First-principles data

crystal  space group  case  functional  remark  result
AgZnPO4  I-4  -  TPSS  -  calculated band gap 2.1 eV
Ti4SnGeAs2Te4  I-42m  at 6 GPa  r2SCAN+D3(BJ)  -  change in volume -5.451 %
PdTeO3  P2_1/m  -  LDA  doubtful  mean electronic relative permittivity 6.966; long-wavelength refractive index (mean over directions) 2.639
Na3TeF  Pm-3m  -2.4% biaxial strain in the (001) plane  mBEEF  -  energy relative to the unstrained cell 5.481 meV/atom; mean in-plane stress, positive in tension -1.614 GPa
LiRuBr6  R-3  -  PBEsol  not the ground state; doubtful; without LO-TO splitting  highest zone-center phonon 266 cm-1
intermetallic MnCo2In3  Cmmm  -  r2SCAN  -  lowest optical phonon at the zone centre (negative if imaginary) 73.38 cm⁻¹
Al3BP4  Pmm2  -  BEEF-vdW  -  calculated smallest direct gap 1.214 eV
La3YSc4S12  Pm  -  optB88-vdW  doubtful: it includes the strain energy of another functional's geometry  formation energy -2.3 eV/atom